First-principles data

1. La2Rh3Si5 [Ibam]: r2SCAN nearest neighbours (Rh–Si) 2.44 Å, nearest neighbours (La–Si) 3.07 Å
2. ZrNb(PO4)3 [R3c]: HSE06 computed band gap 4.65 eV
3. HfZr6In5 [P2/m]: r2SCAN (remark: metallic, and in good metals electrons carry most of the heat) bulk over shear modulus 2.46, longitudinal sound speed 4.36 km/s, transverse sound speed 2.24 km/s, mean sound speed 2.50 km/s, Debye temperature 266 K, minimum lattice thermal conductivity 0.62 W/(m K)
4. K2Cu2USe4 [C2/m]: r2SCAN+rVV10 computed band gap 0.51 eV